Calculated properties

Pd2Si as a non-crystalline solid, melted and then quenched by PBEsol (remark: a learned potential made the glass) → shortest Si–Si nearest-neighbor distance 2.41 angstrom, minimum Si–Pd interatomic distance 2.29 angstrom, shortest Pd–Pd nearest-neighbor distance 2.62 angstrom
W (tungsten) (Im-3m), silicon atoms randomly occupying tungsten lattice sites, 6.0 for every 100 atomic sites of the perfect crystal by PBEsol → minimum Si–Si nearest-neighbor distance 2.78 angstrom, shortest Si–W distance 2.63 angstrom, minimum W–W nearest-neighbor distance 2.65 angstrom
W48Si12N40 as a non-crystalline solid, melted and then quenched by PBEsol (remark: a learned potential made the glass) → shortest Si–Si nearest-neighbor distance 2.36 angstrom, minimum Si–N interatomic distance 1.67 angstrom, minimum Si–W interatomic distance 2.36 angstrom, shortest N–N nearest-neighbor distance 2.42 angstrom, minimum N–W interatomic distance 1.87 angstrom, shortest W–W nearest-neighbor distance 2.46 angstrom
WC (tungsten carbide) (P-6m2), silicon atoms randomly occupying tungsten lattice sites, W-site fraction 24%, overall site fraction 11.8/100 by PBEsol (remark: some light atoms bonded to each other) → minimum Si–Si nearest-neighbor distance 2.44 angstrom, shortest Si–W distance 2.54 angstrom, shortest Si–C distance 1.82 angstrom, minimum W–W nearest-neighbor distance 2.71 angstrom, shortest W–C distance 2.04 angstrom, minimum C–C nearest-neighbor distance 1.44 angstrom